compound  symmetry  functional  distance to the next valence band [eV]
SrPbZn2F8  I-4, No. 82  r2SCAN meta-GGA  1.03
TbMoO4F  P2_1/c, No. 14  r2SCAN meta-GGA  0.02
WMo2Te6  P-6m2, No. 187  r²SCAN+rVV10  0.13
KCuF6  R-3m  r2SCAN meta-GGA  0.00
Cs3AsO4 (cesium arsenate)  Pnma, No. 62  r2SCAN meta-GGA  0.00
RaC2O4·H2O  C2/m, No. 12  r2SCAN meta-GGA  0.00
KPb2CuF8  P-1, No. 2  r2SCAN meta-GGA  0.14
Pb9TiO11  P4, No. 75  r²SCAN+rVV10  0.23
CaYAuS3  Cmcm, No. 63  r2SCAN meta-GGA  0.01
K3La(PO4)2  P2_1/m, No. 11  r2SCAN meta-GGA  0.00
Na8Bi2Te  Immm  r²SCAN+rVV10  0.18
C17H10N4O5  C2/c  r²SCAN+rVV10  0.00
CsTl2AgCl4  Cmcm, No. 63  r²SCAN+rVV10  0.12
PmSm4N5  I4, No. 79  r2SCAN meta-GGA  0.00
ordered RbNaSe0.5S0.5  P4mm, No. 99  r²SCAN+rVV10  0.00
CH5BN2S  Pnma  r²SCAN+rVV10  0.00